| compound | case | method | remark | result |
|---|---|---|---|---|
| clean rutile SnO2(110) surface | etch step Cl2(g) → Cl (on 1 O) + Cl (on 1 Sn) (Cl2 breaking its Cl-Cl bond), simulation box with 1.29 nm² in-plane area | r2SCAN+rVV10 | sensitive to the slab's thickness; charges from the smooth valence density | net Bader charge on the atoms originating from the gas at the transition state -0.20 e; q_Bader summed over the atoms from the gas (adsorbed product state) -0.33 e |
| an isolated pair of neutral Y and Au atoms | lowest electronic state found, relative to the separate atoms | scalar-relativistic CCSD(T) | not checked against measurements | pair interaction energy at an interatomic distance of 1.4 Å 41.41 eV; pair interaction energy at an interatomic distance of 1.5 Å 26.47 eV; pair interaction energy at an interatomic distance of 1.6 Å 16.67 eV; pair interaction energy at an interatomic distance of 1.8 Å 5.560 eV; pair interaction energy at an interatomic distance of 2 Å 0.394 eV; pair interaction energy at an interatomic distance of 2.2 Å -1.979 eV |